Computed values

Task: estimate the RPBE on r2SCAN geometries result for V migration by the interstitial mechanism in W2C [P-31m] (remark: not checked against measurements).
Answer: migration energy in the (001) plane 1.12 eV, migration energy for three-dimensional diffusion 1.94 eV and dissolution energy of V at the rate-limiting saddle point (reference: bulk vanadium) 5.09 eV

Q: What does LAK on r2SCAN geometries give for an O atom (bonded to 4 In; 3.95 Å from the defect) at interstitial H (charge +1; as a hydroxyl; nearest metals In at 2.6 Å, Zn at 2.6 Å, In at 2.7 Å, In at 2.7 Å and In at 3.0 Å) in amorphous In-Zn-O with In:Zn = 2:1 (remark: such values missed their lab check; a learned potential made the glass; includes a lasting rearrangement of the glass)?
A: The ¹⁷O NMR quadrupolar coupling parameter C_Q is 2.44 MHz.

Q: What does HSE06-D3(BJ)//r2SCAN+rVV10 give for the reaction Ga(CH3)3(g) + H* → Ga(CH3)2* + CH4(g) (exchange with a surface group; the two bonds swap partners) at a surface Ge atom next to Si on 2×1-reconstructed silicon (001) surface passivated with hydrogen (2.36 nm² supercell) (remark: its k-points omit Γ, so the gap may be too wide)?
A: The computed thin-slab E_g including surface states prior to reaction is 2.42 eV, the highest occupied level of the slab relative to the vacuum level before the reaction is -5.61 eV, the position of the initial slab's lowest empty electronic state relative to E_vac is -3.20 eV, the computed E_LUMO − E_HOMO of the thin slab in the TS configuration (surface states counted) is 2.40 eV, the computed post-reaction bandgap of the thin slab with surface states included and any volatile product desorbed is 2.41 eV and the position of the slab's highest filled level on the vacuum scale following the reaction and release of any volatile product is -5.44 eV.

Q: What does r2SCAN meta-GGA give for an In atom (neighbours O at 2.05, 2.11, 2.11, 2.22 and 2.26 Å; nearest metal Ga at 2.91 Å; 2.28 Å from the defect) at an O vacancy (charge +2; the missing O was bonded to 1 In and 2 Ga; nearest metals In at 2.3 Å, Ga at 2.3 Å, Ga at 2.4 Å, In at 2.9 Å and In at 3.4 Å) in non-crystalline In–Ga–Zn oxide with [In]:[Ga]:[Zn] = 3:2:1 (remark: not checked against measurements; a learned potential made the glass; includes a lasting rearrangement of the glass; without the cell's charged background, about 0.2 eV higher per unit of positive charge; with the core hole its sign may differ)?
A: The In 1s XPS binding energy shift (initial-state approximation) referenced to the mean of all In sites in the defect-free film is 0.56 eV and the In 1s BE shift (initial state only, same atom, defective minus pristine) is 0.61 eV.

Q: What does r2SCAN ΔSCF on r2SCAN+rVV10 geometries give for an F atom (in F2N; bonded to N; one of 2 alike) of reacted NF3 (split into F2N (on Ge) and F (on Ge)) on OH- and H-passivated Ge(100)-2×1 (one of each per dimer, OH lining one side of the row and H the other) (adsorbate coverage of 0.78 per nm²) (remark: not checked against measurements; other products may be lower; less sure, as electrons probably drifted into a level that the hole pulls down)?
A: The chemical shift ΔE_b of the fluorine 1s binding energy relative to fluorine bonded to nitrogen in NF3 vapour is -4.04 eV and the final-state contribution to the F 1s core-level shift relative to F bonded to N in gas-phase NF3 is -2.94 eV.

Q: What does DFT (PBEsol) give for Ti substitutional for Si at the C11b MoSi2 (211) twin boundary (A = 0.85 nm² per solute) (remark: not checked against measurements)?
A: The Rice-Wang change in work of separation per solute atom, solute left in its as-cleaved position (negative if embrittling) is 1.27 eV.

Task: estimate the G0W0@ωB97X-D3(BJ)//ωB97X-D3(BJ) result for gaseous Mo(CO)5(PH3) (name: pentacarbonyl(phosphine)molybdenum) (remark: not checked against measurements).
Answer: binding energy of occupied level 7, counted from the highest, with levels of like energy grouped 15.3 eV, binding energy of occupied level 8, counted from the highest, with levels of like energy grouped 15.7 eV, binding energy of occupied level 9, counted from the highest, with levels of like energy grouped 16.0 eV, binding energy of occupied level 10, counted from the highest, with levels of like energy grouped 18.5 eV, binding energy of occupied level 11, counted from the highest, with levels of like energy grouped 18.9 eV and binding energy of occupied level 12, counted from the highest, with levels of like energy grouped 21.8 eV

Q: What does B3LYP-D4/C-PCM give for the second transition state in the aqueous cleavage of the Si-H bond of Si(OH)3-H by NH2O⁻ (3 further explicit waters, etchant at 1 mol/L, associative path; at this point: Si-H breaks)?
A: The Si–H(leaving group) distance is 2.258 angstrom and the imaginary frequency magnitude is 386 cm⁻¹.

Task: estimate the RPBE on r2SCAN+rVV10 geometries result for (001)-oriented polar orthorhombic ZrO2 (space group Pca2_1) between short-circuited titanium-terminated TiN(111) electrodes (8 cation planes thick, rock-salt TiN strained to fit the film, abrupt single-domain model, polarization counted from cubic fluorite, with 1/2 O added for each outermost cation at its top interface, polarized toward the top interface) (remark: not checked against measurements).
Answer: out-of-plane electric field in the film (negative when opposite to the polarization) -2.8 MV/cm

Task: estimate the r2SCAN molecular dynamics result for the recoil ejection of HCl from the surface of initially bare amorphous HfO2, then modified (added HCl: 10.0 per nm²) (kick along the outward normal to the group HCl as a whole, which has no covalent bonds to the surface and whose Cl lies 1.31 Å below the highest atom, 1.19 nm² cell at 0 K, one trajectory after a recoil of 0.4014 eV) (remark: may be off, as the trajectory didn't conserve energy well; a learned potential made the glass).
Answer: strongest force attracting the HCl species back towards the surface 0.17 eV/Å, HCl displacement along the outward normal at peak force 0.53 angstrom, off-normal angle of the HCl trajectory as it gets clear of the surface 37 degrees, parallel kinetic energy E_∥ of HCl on clearing the surface 0.04 eV, KE_rot + KE_vib of HCl as it clears the surface 0.00 eV and instantaneous kinetic energy of the substrate atoms as the HCl breaks clear 0.01 eV

Task: estimate the r2SCAN meta-GGA result for the Ti_Rh-H_i pair in metallic rhodium (Rh) [Fm-3m] (separated by 2.07 Å, 4 host atoms adjacent to both, 5 Rh around H, 108-site supercell).
Answer: change in relaxation volume upon pair formation -0.2 Å3, maximum host-atom displacement 0.06 angstrom, Bader charge on Ti 1.53 e, d_min(Ti-Rh) 2.64 angstrom, displacement of Ti from the ideal lattice site 0.07 angstrom and Bader charge on H -0.14 e

Q: What does rev-vdW-DF2 give for H2* → 2 H* on acac-precovered Ir(211) (2.2 acac/nm²) (1.82 nm² cell, acac: acetylacetonate) (remark: not checked against measurements; it may split as it lands)?
A: The reaction energy relative to isolated adsorbed species, without coadsorbate interactions is -0.83 eV.

Task: estimate the HSE06 on r2SCAN+rVV10 geometries result for carbon-doped 2H-WS2 (P63/mmc) at a doping level of 7.7×10²⁰ atoms/cm³ (2.08% S-site substitution) (neutral dopants periodically arranged in the layered bulk, cell fixed to the undoped r2SCAN+rVV10 one, spin-orbit interaction omitted) (remark: not checked against measurements).
Answer: computed undoped band-gap energy E_g0 1.576 eV and computed bandgap from the top of the filled bands to the bottom of the empty bands in the doped cell, on the sampled k-mesh 0.955 eV

Task: estimate the LDA on r2SCAN+rVV10 geometries result for a short-circuited Rh(111)/Hf0.5Zr0.5O2(111)/Rh(111) capacitor with the film in the ferroelectric Pca2_1 phase (6 cation planes thick, ordered alloy, fcc Rh strained to fit the film, abrupt single-domain model, polarization counted from cubic fluorite, with 1/2 H added for each outermost cation at its top interface, at the top electrode) (remark: the same calculation in r2SCAN+rVV10 missed its lab check; includes any change in the interface's bonding).
Answer: change in electron barrier height on polarisation reversal (pointing away from the electrode minus towards it) 0.00 eV

Task: estimate the r2SCAN meta-GGA result for the Ga_As substitutional defect near the HfO2/GaAs(110) interface (7.3 Å into the GaAs from interface 1, the upper (110) face of GaAs against HfO2, site bonded to 4 Ga) (remark: one site in one model; the same calculation in HSE06 missed its lab check).
Answer: effective correlation energy U (negative for negative-U behavior), charge state +1 0.53 eV, effective correlation energy U (negative for negative-U behavior), charge state 0 0.30 eV and effective correlation energy U (negative for negative-U behavior), charge state -1 0.30 eV

Q: What does r2SCAN+rVV10//rev-vdW-DF2 give for the reaction SiH3N(CH3)2* → N(CH3)2* + SiH3* on Ru/Si-terminated CsCl-type RuSi(110) precovered with 2.1 tmm per nm² (0.97 nm² cell, tmm: trimethylenemethane) (remark: the same calculation in rev-vdW-DF2 missed its lab check on clean surfaces' barriers; an adsorbed state may be short-lived; it may split as it lands; the layer rearranges into a higher form than its reference, and a lower one may exist; only an estimate, as no saddle converged)?
A: The forward activation barrier from the adsorbed reactant is 1.74 eV.